Task: estimate the r²SCAN result for YAg8 [I4/mmm, no. 139].
Answer: formation energy -0.05 eV per atom

Q: What does r²SCAN give for the (0001) surface of Hf2AlC MAX phase [P63/mmc] (remark: on the Hf side of (0001), next to Hf)?
A: The Ea(CH4(g) dissociative adsorption, r2SCAN) is 0.249 eV, the DFT-r2SCAN energy of side-by-side CH4 dissociation products is -2.56 eV and the r2SCAN transition-state energy for CH4 dissociation is 0.25 eV.

Q: What does r²SCAN give for Ni7RhGe8 [P-1, no. 2]?
A: The calculated E_gap is 0.00 eV.

Q: What does r²SCAN+rVV10 give for Ba3Hg2O [Cmcm]?
A: The magnetic moment per atom is 0.00 μ_B/atom.

Q: What does r²SCAN+rVV10 give for CdSb2 [I4122, no. 98]?
A: The density ρ is 6.26 g/cm^3, the E_hull (compound itself excluded from the hull) is 20 meV/atom and the energy of cohesion is 2.32 eV per atom.

Q: What does r²SCANh give for Zn16Hf7MoO32 [C2/m]?
A: The formation energy is -2.43 eV per atom.

Q: What does an optimally tuned hybrid with spin-orbit coupling give for AgGaTeSe [I212121, no. 24]?
A: The calculated E_gap is 1.42 eV.

Task: estimate the r²SCAN, harmonic result for BaSrZnWO6 [F-43m].
Answer: r2SCAN frequency of the lowest optical mode at Γ (negative values denote imaginary frequencies) -67 cm⁻¹, largest vibrational wavenumber at the Brillouin-zone centre (r2SCAN, LO shift omitted) 840 cm⁻¹, r2SCAN frequency of the softest cell-doubling mode (imaginary shown as negative) 37 cm⁻¹, largest-magnitude imaginary frequency in the r2SCAN phonon spectrum (shown as negative, 0 if none) -67 cm⁻¹ and highest r2SCAN phonon frequency 840 cm⁻¹